First-principles data

According to DFT (PBEsol), a symmetric Σ5 [001] tilt grain boundary on the (310) plane of CsCl-type NiAl containing Si in place of Al (1.29 solute atoms per nm²) (remark: not checked against measurements) has a segregation energy from the same sort of site in bulk NiAl (negative if bound) at the most stable site of -0.23 eV.